Computed values

rutile SnO<sub>2</sub> [P4<sub>2</sub>/mnm], niobium atom occupying a tin lattice site paired with a zinc atom occupying a tin lattice site, charge 0, spin 1/2, about Cs symmetry, nucleus: Nb with 6 O at 1.84 to 2.10 Å, part of the defect, 4.91 Å from the atom with the most spin by HSE06 (remark: transition-metal guests' couplings missed their lab check) => principal ⁹³Nb hyperfine value (smallest in size) -0.15 MHz, principal ⁹³Nb hyperfine value (middle in size) -0.17 MHz, principal ⁹³Nb hyperfine value (largest in size) 0.29 MHz, core-polarization part of the isotropic ⁹³Nb hyperfine coupling 0.01 MHz
monoclinic HfO2 [P21/c], Ca on Hf's site next to Nb on Hf's site, charge -2, spin 1/2, about C1 symmetry, nucleus: Nb with 7 O at 1.95 to 2.27 Å, part of the defect and with the most spin by HSE06 (remark: transition-metal guests' couplings missed their lab check; much of the isotropic part may be the PAW potential's error; the PAW potential put a test molecule's isotropic part far off; the orbital term is left out, and may be large) => principal ⁹³Nb hyperfine value (smallest in size) -112 MHz, principal ⁹³Nb hyperfine value (middle in size) -205 MHz, principal ⁹³Nb hyperfine value (largest in size) -463 MHz, core-polarization part of the isotropic ⁹³Nb hyperfine coupling -48.2 MHz